According to GGA-PBEsol, interstitial O next to a vacancy of Zr in Al3Zr (Pm-3m) (remark: not checked against measurements) has a formation energy relative to the most stable O site in the extreme Al-rich limit, where a native defect has zero formation energy of 0.00 eV, a formation energy relative to the most stable O site in the extreme Zr-rich limit, where a native defect has zero formation energy of 0.99 eV and a formation energy relative to the most stable O site, at the midpoint of the chemical potential range of 0.32 eV.
At the PBEsol on HSE06 geometries level, a Fe(Ga)-Zn(Ga) pair in wurtzite GaN (P63mc) (charge -1, spin 5/2, about Cs symmetry, nucleus: Ga with 4 N at 1.94 to 1.95 Å, 3.19 Å from the atom with the most spin) shows an e²qQ/h for ⁶⁹Ga of -2.08 MHz and a Voronoi spin population of the atom of 0.012 electrons.
At the r²SCAN+rVV10 level, Be-Ge co-doped wurtzite GaN with 25% Be and 25% Ge on the cation sites (stress-free, one quasi-random Ga24Be12Ge12N48 cell) (remark: not checked against measurements) shows a basal-plane static dielectric constant at fixed strain of 10.04 and a low-frequency dielectric constant for E ∥ c, clamped cell of 11.00.
At the rev-vdW-DF2 level, SiH3N(CH3)2* → N(CH3)2* + SiH3* over CsCl-type RuSi(110) terminated by Ru and Si, Si precoverage 14.4 nm⁻² (0.97 nm² cell) (remark: not checked against measurements; the surface itself rearranges) shows a reaction energy at infinite separation of the adsorbed species of -0.33 eV.